Simulation summary

| formula | symmetry | method | maximum phonon frequency at Γ (simulation cell) [1/cm] |
|---|---|---|---|
| Co6BPb2 | Fm-3m, no. 225 | GGA-PBEsol | 636.0 |